{"formula": "adsorbate-free α-Al₂O₃(0001)", "case": "ordered monolayer of the phosphonic acid C11H25O3P (R-PO(OH)2 → RPO3H* + H*, R = undecyl, H* on a surface anion), 3.41 molecules per nm², 2 per cell", "xc": "BEEF-vdW on rev-vdW-DF2 geometries", "remark": "this kind of calculation missed its lab check; such changes were mostly too negative; protons moved, so the layer isn't quite the equation's product; includes a rearrangement of the surface", "coating-induced vacuum level shift without band bending [eV]": 0.16}
{"formula": "SiH4 adsorbed on Ge(100)-(2×1), with one H on each dimer atom", "case": "coverage 0.78 per nm², intact", "xc": "ωB97M-V//r2SCAN+rVV10", "remark": "not checked against measurements", "adsorbate binding energy E_b (more negative = stronger binding) [eV]": -0.28}